Within RPBE, Ni at an Al site of the [-111] Σ7 (321) symmetric tilt grain boundary in RuAl with the CsCl structure (A = 1.00 nm² per solute) (remark: not checked against measurements) is found to have an E_seg at the most stable segregation site, relative to a substitutional site in bulk RuAl (negative if bound) of -0.29 eV.